Calculated properties

[HSE06-D3(BJ)//r2SCAN+rVV10] amorphous HfO2 surface with an OH density of 6.7 nm⁻², reaction O-H* + acetone → O-(acetone·H)*, cell footprint 1.19 nm² (remark: not checked against measurements; includes a surface proton's move; one patch of a glass that a learned potential made): energy of the adsorbed products relative to the separated reactants = -0.59 eV
[optB88-vdW//r2SCAN+rVV10] methylated amorphous SiO2 with 2.8 Si-CH3/nm² and 1.4 OH/nm² (model of SiOCH), reaction Ru(tmm)(CO)3 → Ru(tmm)(CO)2* + CO (Ru(tmm)(CO)3 = tricarbonyl(trimethylenemethane)ruthenium) at a full inhibitor layer of 1,3-diisopropylimidazol-2-ylidene (bound by IiPr + H* → C9H17N2*; 0.7 per nm²), cell footprint 1.45 nm² (remark: not checked against measurements; one patch of a glass that a learned potential made; the slab may have a lower form): energy of the adsorbed products relative to the separated reactants = -0.01 eV, E(separated products) − E(separated reactants) = 0.20 eV
[rev-vdW-DF2//r2SCAN+rVV10] TiN(111), with a full layer of O in the places of the next N, and H on one O in three, carrying the product of Ru(chd)(CO)3 → Ru(chd)(CO)2* + CO, reaction Ru(chd)(CO)2* + H2 → Ru(chd)(CO)(H2)* + CO, cell footprint 0.93 nm² (remark: not checked against measurements): energy of the adsorbed products relative to the separated reactants = 1.25 eV, E(separated products) − E(separated reactants) = 1.49 eV, by-product desorption energy = 0.24 eV
[r2SCAN+rVV10] clean Cu(111), reaction Ru(chd)(CO)3 → Ru(CO)3* + chd* (Ru(chd)(CO)3 = tricarbonyl(1,3-cyclohexadiene)ruthenium) at a full inhibitor layer of acetylacetone (enol) (bound by Hacac → C5H7O2* + ½ H2; 2.7 per nm²), cell footprint 1.48 nm² (remark: not checked against measurements; the inhibitors move aside, over an unknown barrier): energy of the adsorbed products relative to the separated reactants = -0.67 eV